Within r2SCAN, Te3S (P3121) (temperature: 300, doping: 19) is found to have an electron conductivity effective mass at 300 K and a carrier concentration of 10¹⁹ cm⁻³ of 1.08 m_0, an n-type complexity factor N_v*K* at 300 K and n = 10¹⁹ cm⁻³ of 1.1, a peak thermoelectric power factor (PF) for electrons along the most favorable axis at 300 K with a constant relaxation time of 10 fs of 6.9 μW/(cm K²), a conductivity mass of holes (p = 10¹⁹ cm⁻³, T = 300 K) of 0.54 m_0, a p-type complexity factor N_v*K* at 300 K and p = 10¹⁹ cm⁻³ of 10.9 and a p-type PF_max (best axis, 300 K, τ = 10 fs) of 52.3 μW/(cm K²). Within r2SCAN, SrAlGeH (P3m1, #156) (temperature: 300, doping: 19) is found to have an electron conductivity effective mass at 300 K and a carrier concentration of 10¹⁹ cm⁻³ of 0.31 m_0, an n-type complexity factor N_v*K* at 300 K and n = 10¹⁹ cm⁻³ of 9.8, a maximum n-type power factor at 300 K (τ = 10 fs) of 20.4 μW/(cm K²), a peak thermoelectric power factor (PF) for electrons along the most favorable axis at 300 K with a constant relaxation time of 10 fs of 27.9 μW/(cm K²), an n-type power factor anisotropy at 300 K (best-axis peak over worst-axis value at the same doping) of 5.2 and a conductivity mass of holes (p = 10¹⁹ cm⁻³, T = 300 K) of 0.62 m_0. Pt2TeI2 (I-4m2, #119) (temperature: 300, doping: 19) was studied in r2SCAN, where its electron conductivity effective mass at 300 K and a carrier concentration of 10¹⁹ cm⁻³ equals 0.42 m_0, its n-type complexity factor N_v*K* at 300 K and n = 10¹⁹ cm⁻³ equals 2.1, its peak thermoelectric power factor (PF) for electrons along the most favorable axis at 300 K with a constant relaxation time of 10 fs equals 8.1 μW/(cm K²), its conductivity mass of holes (p = 10¹⁹ cm⁻³, T = 300 K) equals 1.28 m_0, its p-type complexity factor N_v*K* at 300 K and p = 10¹⁹ cm⁻³ equals 5.0 and its p-type PF_max (best axis, 300 K, τ = 10 fs) equals 28.5 μW/(cm K²).